Calculated properties

When Al3P2As (space group I-4m2) is calculated with HSE06@PBE, the calculated band gap is 2.17 eV.
When CuIn (space group P63/mmc) (-1.5% uniaxial strain along [1-100]) is calculated with DFT-PBEsol, the calculated band gap is 0.00 eV.
When Zr2TiPtSi4 (space group Pm) (on the lattice of Zr2TiNiSi4) is calculated with DFT (LDA), the calculated band gap is 0.00 eV.
We ran TASK on Ag2WS4 (space group I-42m) (+2% uniaxial strain along [100]) and found that its calculated band gap is 1.58 eV.
We ran r2SCAN+rVV10 on Ti3Se2 (space group I4/mmm) (on the lattice of Hf3Se2) and found that its calculated band gap is 0.00 eV.
When Cu4Zn2Si2Se7S (space group Pm) is calculated with DFT (r2SCAN), the calculated band gap is 1.01 eV.
We ran WC on In2Te5 (space group I4/m) and found that its calculated band gap is 1.04 eV.
When HfTiSe4 (space group P2/m) (+1% biaxial strain in the (100) plane) is calculated with optB88-vdW, the calculated band gap is 0.00 eV.
When Hf3SSe2Te3 (space group P3m1) (-4.5% biaxial strain in the (0001) plane) is calculated with HSE06+D3(BJ), the calculated band gap is 0.00 eV.
We ran PBEsol+DMFT on Nb4W3Mo2 (space group P-3m1) and found that its calculated band gap is 0.00 eV.
When Cd5SSe4 (space group I-4) is calculated with DFT (r2SCAN), the calculated band gap is 1.13 eV.
When InAlPAs (space group Pmm2) is calculated with DFT (LDA), the calculated band gap is 0.85 eV.